DFT results

r²SCAN run on orthorhombic CdZn7Se2Te6 in Pmm2, neutral Cu(i) defect, 32-atom cell, μ_i = μ_i(pure element) finished: energy of formation = 2.40 eV
sX-LDA run on (11-20)-oriented monoclinic In4AlP4Sb surface in Cm, thickness t = 8.4 Å finished: conduction band minimum below the vacuum level = 4.01 eV
PET-OMat-S (machine-learned potential) run on tetragonal MnAgAl2 intermetallic in P4/mmm finished: shear modulus (VRH average) = 57.71 GPa, VRH Young's modulus = 147.2 GPa, elastic stiffness coefficient c11 = 238.1 GPa, elastic stiffness coefficient c12 = 58.12 GPa, elastic stiffness coefficient c13 = 69.72 GPa, elastic stiffness coefficient c33 = 138.3 GPa
PBEsol+DMFT run on tetragonal ZrNi2 intermetallic in I4/mmm finished: calculated bandgap = 0.00 eV
r²SCAN run on tetragonal AgAlSiSe4 in I-4 finished: cell volume per atom = 24.7 Å³ per atom
PBEsol run on Sr3Ga3Si2SbO14 in P321, In substituting for Ga, 1 in 6 finished: substitution energy = 1.27 eV
r²SCAN run on tetragonal TaPd5Al intermetallic in P4/mmm, neutral V(Pd) defect (12-fold site), simulation box of 28 atoms finished: DOS within ~0.4 eV of E_F = 0.386 states/eV per atom
MACE-MPA-0 (machine-learned potential) run on FeNi5 in P4/mmm finished: cell volume per atom = 11.1 Å³ per atom
BLYP run on PtAu2 in I4/mmm, Ni substituting for Pt, 1 in 9 finished: DOS within ~0.4 eV of E_F = 0.548 states/eV per atom
PET-OMat-S (machine-learned potential) run on triclinic La2Cu3Pd3Al intermetallic in P1 (remark: doubtful: the cell and its end members may not have kept one structure) finished: ΔE_mix vs. P-3m1 La2Pd6Al and P-3m1 La2Cu6Al = 6.226 meV atom⁻¹
PBEsol run on Ru2IrCo in P-6m2, (11-20) surface, 5.3 Å film finished: calculated bandgap = 0.00 eV
HSE06 run on BaTlAs in P3m1, (11-20) surface, 4.6 Å film (remark: doubtful: it includes the strain energy of another functional's geometry) finished: γ_surf = 0.44 J/m^2
r²SCAN run on monoclinic Ba3Zn2Sn2 intermetallic in C2/m, Sr(Ba) defect (8-fold site), sublattice concentration 1/12 finished: DOS within ~0.4 eV of E_F = 0.558 states/eV per atom
TM run on trigonal Mg3IrCu2 intermetallic in P-3m1, (10-10) slab, thickness t = 11.4 Å finished: work function = 3.84 eV
r²SCAN run on monoclinic Ca9Mg9Pd16Au2Si18 in Cm, dopants close together (remark: doubtful) finished: pair interaction energy (negative = attractive) = 0.017 eV
MVS run on trigonal Cs2SrMnBr6 (cesium strontium manganese bromide) in P-3m1 finished: maximum site-projected spin moment = 4.537 μ_B
HSEsol+SOC run on tetragonal Sc3HfCu2 intermetallic in P4/mmm, (110) slab, thickness t = 6.8 Å (remark: doubtful: it includes the strain energy of another functional's geometry) finished: γ_surf = 1.55 J/m^2
r²SCAN+SOC run on tetragonal HfAuIn intermetallic in I4/mmm, (110) slab, thickness t = 4.8 Å finished: calculated bandgap = 0.00 eV
r²SCAN-L run on orthorhombic PuOsB4 (plutonium osmium boride) in Cmmm (remark: not the ground state) finished: magnetization M = 0.76 μB per atom
r²SCAN run on cubic CuInCr4S8 (copper indium chromium sulfide) in F-43m, As(S) defect (next to 3 Cr and 1 In), sublattice concentration 1/16 finished: substitution energy = 2.17 eV
PBEsol+D3(BJ) run on trigonal Ca2PbBr6 (calcium lead bromide) in P-31m, (10-11) slab, thickness t = 9.0 Å finished: calculated bandgap = 3.43 eV
r²SCAN+rVV10 run on tetragonal Cr8N (chromium nitride) in P42/mnm, neutral N(Cr) defect (8-fold site), simulation box of 36 atoms (remark: doubtful) finished: near-E_F spin polarization = -1.76 %, net magnetic moment of the simulation cell (spin only) = 3.407 μ_B, maximum site-projected spin moment = 2.106 μ_B
r²SCAN run on orthorhombic La2Cu3Ga intermetallic in Fmmm finished: a = 7.968 angstrom, unit-cell edge length b = 8.632 angstrom, length of lattice vector c = 15.09 angstrom
r²SCAN run on Hf3Ti3Al2 in Pmm2 finished: DOS within ~0.4 eV of E_F = 0.853 states/eV per atom